one P atom filling a monovacancy 4.5 Å beneath the Ti(0001) surface by rev-vdW-DF2 (remark: magnetic, but relaxed without spin) -> P height above the topmost atoms of the clean surface -4.54 angstrom, deviation of the phosphorus atom from the regular lattice position 0.01 angstrom, P–Ti nearest-neighbour distance 2.73 angstrom, AIM atomic charge q_P -1.78 e, maximum relaxation distance of any host atom 0.28 angstrom
Al₃Os₂ (I4/mmm) by RPBE (remark: not checked against measurements) -> aa component of the squared intraband plasma frequency, (ħω_p,aa)² 23.8 eV², cc component of the squared intraband plasma frequency, (ħω_p,cc)² 5.69 eV²
Ge3≡Ge• dangling bond near the Al₂O₃/Ge(001) interface, 0.7 Å into the Ge from interface 1, the upper (001) face of Ge against Al2O3, total charge +1, reaction: among the atoms of Ge-H + H in a bond of the channel, a step that breaks Ge-Ge, Ge-H, Ge-O and Ge-H and forms Ge-Ge, Ge-O and O-H by HSE06 hybrid DFT (remark: one path at one site in one model; a more direct path may be much lower; an end point may not be fully relaxed; more than one step, with one saddle converged; the path dips below its end; not checked against measurements) -> activation energy of the reverse reaction 1.85 eV
AlH(AsH₃) → Al(AsH₃) + H (gas phase) by ωB97M-V//ωB97X-D3(BJ) (remark: not checked against measurements; the neutral has a lower form) -> energy required to break the bond at T = 0 K 3.10 eV
reaction MoCp(CO)2* → Mo(CO)2* + (Cp)* on Mo(111) by r2SCAN+rVV10//rev-vdW-DF2 (remark: this method puts whole depositions too far uphill) -> reaction energy at infinite separation of the adsorbed species 0.07 eV
non-crystalline In–Ga–Zn oxide with [In]:[Ga]:[Zn] = 1:2:1, Ga atom (neighbours O at 1.82, 1.82, 1.85 and 1.90 Å; nearest metal Zn at 2.70 Å; 3.07 Å from the defect) at interstitial H (charge +1; as a hydroxyl; nearest metals Zn at 2.4 Å, Zn at 2.5 Å, Zn at 2.7 Å, Ga at 3.1 Å and Ga at 3.1 Å) by HSE06 on r2SCAN geometries (remark: such values missed their lab check; a learned potential made the glass) -> ⁷¹Ga C_Q -19.7 MHz, η (EFG) 0.24
p(2×2) asymmetric-dimer reconstruction of clean Si(100), Cl atom (in Cl2Nb; bonded to Nb; one of 2 alike) of reacted NbCl5 (split into Cl2Nb (on Si) and 3 × Cl (on Si)), adsorbate coverage of 0.85 per nm² by r2SCAN+rVV10 (remark: other products may be lower) -> Cl–Nb bond length 2.26 angstrom, perpendicular height above the outermost heavy atom of the adsorbate-free substrate 2.7 angstrom
atomic F adsorbed on hydroxylated α-Al2O3(1-102), with 4.1 terminal OH and 4.1 bridging OH per nm², 0.82 adsorbates per nm² by RPBE-D3//r2SCAN+rVV10 (remark: not checked against measurements; a bond of the surface opens) -> adsorption energy (negative if bound) -3.12 eV, adsorption energy using one-half the total energy of free F₂ as the zero -2.14 eV
a-SiO₂ (4.1 OH/nm²), MoO2Cl2 adsorbed on a full inhibitor layer of pyridine (bound by pyridine → pyridine*; 2.1 per nm²), 1.45 nm² supercell, gas pressure 10 Pa by transition-state theory on optB88-vdW//r2SCAN+rVV10 (remark: not checked against measurements; one patch of a glass that a learned potential made; the slab has a lower form; with estimated vibrations) -> log₁₀ of the equilibrium fractional surface coverage of the undissociated molecule at 400 °C, reactions excluded -5.5
ligand dissociation step AlH₂(Me-amd)(ad) → AlH₂(ad) + Me-amd(ad) on the Al/Ni-terminated (110) face of NiAl, Me-amd: N,N'-dimethylacetamidinate by rev-vdW-DF2 -> d_TS(Al-N), breaking bond 3.64 angstrom, magnitude of the imaginary vibrational wavenumber at the saddle point, slab kept rigid 9 1/cm, net QTAIM charge on the adsorbate in the transition state -0.28 e, zero-point energy contribution to the forward activation barrier 0.01 eV
the gas-phase reaction Al(iPr)3 + H2O → Al(iPr)2(OH) + C3H8 by ωB97M(2)//PBE0-D3(BJ) (remark: not checked against measurements) -> enthalpy of reaction at 298 K -162.3 kJ/mol
wurtzite cadmium sulfide, oxygen substituting for sulfur (OS) by r2SCAN+rVV10 with HSE06 band edges -> single stable charge state of the dopant 0.00 e
adsorbate layer of NO on TaSi₂(101̄2) with Si termination, simulation cell of 1.53 nm² in the surface plane by RPBE//rev-vdW-DF2 (remark: not checked against measurements; the surface itself rearranges; at best metastable in rev-vdW-DF2; a forced packing, past saturation) -> coverage-averaged adsorption energy at 10.5/nm², per adsorbate, negative when stable -1.10 eV
H interstitial close to the Si(001)/Si₄O₅N₂ interface, 0.9 Å on the Si side of interface 1, coordinated by 1 N at charge +1 and by 1 Si at charge -1 by r2SCAN meta-GGA (remark: one site in one model; its depth differs with its charge; the same calculation in HSE06 missed its lab check) -> +1/-1 trap level above the silicon valence band edge 0.72 eV
amorphous InGaZnO₄, O atom (bonded to 1 Ga and 2 Zn at 1.86 to 2.06 Å), quenched structure 4, no defects by r2SCAN with semicore states (remark: such values missed their lab check; a learned potential made the glass) -> ¹⁷O quadrupolar coupling constant C_Q 3.31 MHz
Si–Si oxidation reaction between the HO₂⁻ anion and the Si(OH)₃–SiH₂OH molecular cluster model of silicon in water, extra explicit H2O: 3, etchant: 1 mol/L, reaction type: multistep oxidation by LC-ωPBE-D3(BJ)/SMD//B3LYP-D4 (remark: this method missed its lab check; no saddle was found, so a constrained structure stands in for it) -> ΔG_TS1 relative to the sum of the isolated reactants (Si–O bond making, T = 25 °C) 14.1 kJ/mol